First-principles data

tantalum niobium nitride Ta2NbN3 in Imm2, no. 44, ordered, space group Imm2, 42% unlike pairs
functional: DFT (PBEsol)
density of states N(E) averaged over approximately EF ± 0.4 eV: 0.081 states/eV per atom
configurational energy relative to the ordered Imm2 structure containing 50% unlike pairs: -0.509 meV per atom

lithium strontium tantalum sulfide Li2SrTa2S7 in I4/mmm, no. 139, under 4 GPa
functional: AM05
remark: doubtful: the average over energy may be far from the value at the Fermi level itself, and can even change the other way
density of states N(E) averaged over approximately EF ± 0.4 eV: 0.162 states/eV per atom

niobium nickel silicide Nb7NiSi8 in Pm, no. 6
functional: DFT (PBEsol)
density of states N(E) averaged over approximately EF ± 0.4 eV: 0.475 states/eV per atom

silver indium bismuth oxide AgInBi2O7 in I-4m2, no. 119, under 2.5 GPa
functional: DFT (PBEsol)
density of states N(E) averaged over approximately EF ± 0.4 eV: 0.196 states/eV per atom

Fe3Ni3O8 in Imm2, -1.6% uniaxial strain along [001]
functional: DFT (PBEsol)
remark: doubtful
density of states N(E) averaged over approximately EF ± 0.4 eV: 0.574 states/eV per atom
spin polarisation in the vicinity of the Fermi level: -85.64 %
largest local magnetic moment (spin contribution): 3.105 Bohr magnetons
energy relative to the unstrained structure: 0.942 meV per atom
uniaxial tensile stress (negative in compression): -2.138 GPa

iron thallium telluride Fe3TlTe3 in P6_3/m, no. 176, uniaxial strain ε = +1% along [0001]
functional: DFT (PBEsol)
density of states N(E) averaged over approximately EF ± 0.4 eV: 0.658 states/eV per atom
spin polarisation in the vicinity of the Fermi level: 34.19 %
largest local magnetic moment (spin contribution): 2.073 Bohr magnetons
energy relative to the unstrained structure: 0.469 meV per atom
uniaxial tensile stress (negative in compression): 0.821 GPa

hafnium zirconium niobium oxide Hf2ZrNbO8 in Amm2, no. 38, sheared by +4.5% between the [001] and [010] axes
functional: vdW-DF-cx
remark: doubtful
density of states N(E) averaged over approximately EF ± 0.4 eV: 0.300 states/eV per atom

tin silicide Sn5Si9 in R3m, no. 160, uniaxial strain ε = -2.4% along [11-20]
functional: DFT (PBE)
density of states N(E) averaged over approximately EF ± 0.4 eV: 0.075 states/eV per atom
energy relative to the unstrained structure: 4.787 meV per atom
uniaxial tensile stress (negative in compression): -2.438 GPa

Sn6C5Ge in P3m1, no. 156, under 8 GPa
functional: revTPSS
density of states N(E) averaged over approximately EF ± 0.4 eV: 0.146 states/eV per atom

Co2NiSi6 in Fmmm
functional: DFT (PBEsol)
density of states N(E) averaged over approximately EF ± 0.4 eV: 0.274 states/eV per atom

ordered Pt2Si0.25Ge0.75 in P-6m2, no. 187
functional: LAK
density of states N(E) averaged over approximately EF ± 0.4 eV: 0.405 states/eV per atom

Sn5CuO6 in P4mm, at 4 GPa
functional: PBE+D3(BJ)
density of states N(E) averaged over approximately EF ± 0.4 eV: 0.152 states/eV per atom